Calculated properties

At the DFT (LDA) level, Be4Br6ICl (P1) (remark: doubtful) shows a hole effective mass (harmonic mean over directions) of 1.144 m_e.
According to EV93, Mg₂In₃GaO₈ (#166) has a hole effective mass (harmonic mean over directions) of 1.461 m_e.
At the DFT (LDA) level, Ag₃PS₄ (#121) (remark: doubtful) shows a hole effective mass (harmonic mean over directions) of 0.686 m_e.
According to MVS, CdInPSe (R3m) has a hole effective mass (harmonic mean over directions) of 0.278 m_e.